La2Cu2O5 (P-1, No. 2) | r2SCAN+U | calculated density 6.91 g/cm^3 | E_compound − E_competing phases 26 meV/atom
ScSbTe (P4/nmm) | r²SCAN | calculated density 6.36 g/cm^3 | E_compound − E_competing phases 81 meV/atom | cohesive energy 3.92 eV atom⁻¹ | density of states at the Fermi energy 0.18 per eV per atom
Si3O6S (Cmm2, No. 35) | r2SCAN+rVV10 | calculated density 2.08 g/cm^3 | E_compound − E_competing phases 56 meV/atom | cohesive energy 6.16 eV atom⁻¹
Ga2SnSe3 (P-3m1, No. 164), nonmagnetic calculation | r2SCAN+rVV10 | calculated density 5.26 g/cm^3 | cohesive energy 3.51 eV atom⁻¹
BaMg2Zn4 (I4/mmm, No. 139) | r²SCAN | calculated density 5.03 g/cm^3 | E_compound − E_competing phases 42 meV/atom | cohesive energy 1.78 eV atom⁻¹ | density of states at the Fermi energy 0.27 per eV per atom
MgBe4Te4S (R3m, No. 160) | r2SCAN+rVV10 | calculated density 4.45 g/cm^3 | E_compound − E_competing phases 32 meV/atom | cohesive energy 3.74 eV atom⁻¹
SrCaVMoO6 (P42, No. 77) | r²SCAN | calculated density 5.25 g/cm^3 | E_compound − E_competing phases 13 meV/atom | cohesive energy 5.97 eV atom⁻¹
Re3H (R-3c, No. 167) | r²SCAN | calculated density 20.30 g/cm^3 | E_compound − E_competing phases 25 meV/atom | cohesive energy 6.22 eV atom⁻¹ | density of states at the Fermi energy 0.42 per eV per atom
In2GaAlSiTe4 (P1, No. 1) | r²SCAN | calculated density 4.98 g/cm^3 | E_compound − E_competing phases 40 meV/atom | cohesive energy 3.16 eV atom⁻¹
Zr2TiIr3BiSb2 (I-4m2, No. 119) | r²SCAN | calculated density 11.10 g/cm^3 | E_compound − E_competing phases 30 meV/atom | cohesive energy 5.90 eV atom⁻¹
As2TeO8 (C2/m) | vdW-DF3-opt2 | calculated density 5.08 g/cm^3 | E_compound − E_competing phases 188 meV/atom
Al2WO6 (P-31m, No. 162) | r²SCAN | calculated density 6.62 g/cm^3 | E_compound − E_competing phases 35 meV/atom | cohesive energy 6.41 eV atom⁻¹